orthorhombic Sc2TiRh3 (Cmmm, no. 65); r²SCAN; unscreened Drude plasma energy: 4.56 eV; lowest principal unscreened plasma frequency: 4.02 eV; ħω of the lowest plasmon: 10.96 eV; −Re(ε)/Im(ε) at a wavelength of 633 nm: 0.09; solar absorptance at zero transmittance: 45 %; daylight transmission at 10 nm thickness: 35 %
Sr2LaTe3 (P-3m1); r2SCAN+rVV10; unscreened Drude plasma energy: 2.60 eV; lowest principal unscreened plasma frequency: 1.29 eV; ħω of the lowest plasmon: 1.16 eV; interband transition threshold: 0.63 eV; photon-energy span of the clear window above the plasmon: 0.00 eV; solar absorptance at zero transmittance: 74 %
orthorhombic ErNiB4 (Pbam, no. 55); r²SCAN; unscreened Drude plasma energy: 3.29 eV; lowest principal unscreened plasma frequency: 2.30 eV; ħω of the lowest plasmon: 19.83 eV; solar absorptance at zero transmittance: 52 %; daylight transmission at 10 nm thickness: 38 %; spectral width of the hyperbolic regime: 0.00 eV
tetragonal CaScIn2 (P4/mmm, no. 123); r²SCAN; unscreened Drude plasma energy: 4.48 eV; lowest principal unscreened plasma frequency: 4.32 eV; ħω of the lowest plasmon: 11.86 eV; solar absorptance at zero transmittance: 42 %; daylight transmission at 10 nm thickness: 20 %; spectral width of the hyperbolic regime: 0.00 eV
tetragonal ordered MnCo2Ga0.5Al0.5 (P4/mmm, no. 123); r²SCAN; unscreened Drude plasma energy: 2.79 eV; ħω of the lowest plasmon: 17.13 eV; solar absorptance at zero transmittance: 48 %; daylight transmission at 10 nm thickness: 22 %; spectral width of the hyperbolic regime: 0.00 eV; average interband ε₂ between 800 and 2500 nm: 27
SrMg5In2 (Immm); r²SCAN; unscreened Drude plasma energy: 4.47 eV; lowest principal unscreened plasma frequency: 4.33 eV; ħω of the lowest plasmon: 10.70 eV; −Re(ε)/Im(ε) at a wavelength of 633 nm: 0.37; solar absorptance at zero transmittance: 35 %; daylight transmission at 10 nm thickness: 17 %
Y3Ir8Zn (R3m); r²SCAN; unscreened Drude plasma energy: 2.75 eV; lowest principal unscreened plasma frequency: 2.67 eV; ħω of the lowest plasmon: 14.43 eV; −Re(ε)/Im(ε) at a wavelength of 633 nm: 0.28; solar absorptance at zero transmittance: 34 %; daylight transmission at 10 nm thickness: 13 %
CsCl-type LuHg (Pm-3m); r²SCAN; unscreened Drude plasma energy: 5.53 eV; ħω of the lowest plasmon: 12.85 eV; solar absorptance at zero transmittance: 43 %; daylight transmission at 10 nm thickness: 25 %; average interband ε₂ between 800 and 2500 nm: 13
orthorhombic Sr4Pt3Ga (Pmm2, no. 25); r²SCAN; unscreened Drude plasma energy: 3.10 eV; lowest principal unscreened plasma frequency: 1.78 eV; ħω of the lowest plasmon: 7.17 eV; solar absorptance at zero transmittance: 51 %; daylight transmission at 10 nm thickness: 35 %; spectral width of the hyperbolic regime: 0.02 eV
tetragonal HfNbSn (I4mm, no. 107); r²SCAN; unscreened Drude plasma energy: 2.26 eV; lowest principal unscreened plasma frequency: 1.59 eV; ħω of the lowest plasmon: 17.88 eV; solar absorptance at zero transmittance: 46 %; daylight transmission at 10 nm thickness: 20 %; spectral width of the hyperbolic regime: 0.00 eV
MgZr3Tc2 (P4/mmm); r²SCAN; unscreened Drude plasma energy: 3.91 eV; lowest principal unscreened plasma frequency: 3.76 eV; ħω of the lowest plasmon: 12.26 eV; solar absorptance at zero transmittance: 45 %; daylight transmission at 10 nm thickness: 19 %; spectral width of the hyperbolic regime: 0.00 eV
orthorhombic SrZnIn4 (Cmcm, no. 63); r²SCAN; unscreened Drude plasma energy: 5.05 eV; lowest principal unscreened plasma frequency: 4.60 eV; ħω of the lowest plasmon: 11.02 eV; −Re(ε)/Im(ε) at a wavelength of 633 nm: 0.83; solar absorptance at zero transmittance: 24 %; daylight transmission at 10 nm thickness: 17 %
monoclinic Cu2Ag5 (C2/m, no. 12); r²SCAN; unscreened Drude plasma energy: 8.53 eV; lowest principal unscreened plasma frequency: 8.36 eV; −Re(ε)/Im(ε) at a wavelength of 633 nm: 5.6; solar absorptance at zero transmittance: 14 %; daylight transmission at 10 nm thickness: 54 %; spectral width of the hyperbolic regime: 0.00 eV
NbTe4 (P4/mcc); r2SCAN+rVV10; unscreened Drude plasma energy: 2.36 eV; lowest principal unscreened plasma frequency: 1.93 eV; ħω of the lowest plasmon: 0.84 eV; photon-energy span of the clear window above the plasmon: 0.16 eV; solar absorptance at zero transmittance: 56 %; daylight transmission at 10 nm thickness: 26 %
monoclinic HfPt3Al (C2/m, no. 12); r²SCAN; unscreened Drude plasma energy: 3.85 eV; lowest principal unscreened plasma frequency: 3.08 eV; ħω of the lowest plasmon: 14.77 eV; solar absorptance at zero transmittance: 46 %; daylight transmission at 10 nm thickness: 25 %; spectral width of the hyperbolic regime: 0.00 eV
HfInH (P-6m2); r²SCAN; unscreened Drude plasma energy: 5.01 eV; lowest principal unscreened plasma frequency: 4.39 eV; ħω of the lowest plasmon: 14.75 eV; interband transition threshold: 0.38 eV; solar absorptance at zero transmittance: 50 %; daylight transmission at 10 nm thickness: 29 %
Ba2Zn17 (R-3m); r²SCAN; unscreened Drude plasma energy: 3.77 eV; ħω of the lowest plasmon: 11.26 eV; −Re(ε)/Im(ε) at a wavelength of 633 nm: 0.47; solar absorptance at zero transmittance: 28 %; daylight transmission at 10 nm thickness: 13 %; spectral width of the hyperbolic regime: 0.00 eV
ScMn3Rh4 (Im-3m); r²SCAN; unscreened Drude plasma energy: 5.08 eV; ħω of the lowest plasmon: 9.62 eV; −Re(ε)/Im(ε) at a wavelength of 633 nm: 0.20; solar absorptance at zero transmittance: 42 %; daylight transmission at 10 nm thickness: 30 %; average interband ε₂ between 800 and 2500 nm: 26
tetragonal EuCu2Ge2 (I4/mmm, no. 139); r²SCAN; unscreened Drude plasma energy: 4.41 eV; lowest principal unscreened plasma frequency: 3.82 eV; ħω of the lowest plasmon: 14.89 eV; solar absorptance at zero transmittance: 43 %; daylight transmission at 10 nm thickness: 36 %; spectral width of the hyperbolic regime: 0.00 eV
orthorhombic Ru5CuGa6 (Immm, no. 71); r²SCAN; unscreened Drude plasma energy: 4.05 eV; lowest principal unscreened plasma frequency: 3.16 eV; ħω of the lowest plasmon: 19.73 eV; solar absorptance at zero transmittance: 46 %; daylight transmission at 10 nm thickness: 28 %; spectral width of the hyperbolic regime: 0.00 eV
LaCu10Ag (Pmmm); r²SCAN; unscreened Drude plasma energy: 4.16 eV; lowest principal unscreened plasma frequency: 3.49 eV; ħω of the lowest plasmon: 8.08 eV; −Re(ε)/Im(ε) at a wavelength of 633 nm: 0.65; solar absorptance at zero transmittance: 32 %; daylight transmission at 10 nm thickness: 31 %
hexagonal Sc2C (P63/mmc, no. 194); r²SCAN; unscreened Drude plasma energy: 2.09 eV; lowest principal unscreened plasma frequency: 1.41 eV; ħω of the lowest plasmon: 5.35 eV; solar absorptance at zero transmittance: 61 %; daylight transmission at 10 nm thickness: 36 %; spectral width of the hyperbolic regime: 0.00 eV
tetragonal LaMgAgSn2 (I-4m2, no. 119); r²SCAN; unscreened Drude plasma energy: 3.59 eV; lowest principal unscreened plasma frequency: 3.08 eV; ħω of the lowest plasmon: 12.31 eV; solar absorptance at zero transmittance: 47 %; daylight transmission at 10 nm thickness: 24 %; spectral width of the hyperbolic regime: 0.00 eV
YNiGaAl3 (Cmcm); r²SCAN; unscreened Drude plasma energy: 4.40 eV; lowest principal unscreened plasma frequency: 2.99 eV; ħω of the lowest plasmon: 15.11 eV; solar absorptance at zero transmittance: 39 %; daylight transmission at 10 nm thickness: 18 %; spectral width of the hyperbolic regime: 0.00 eV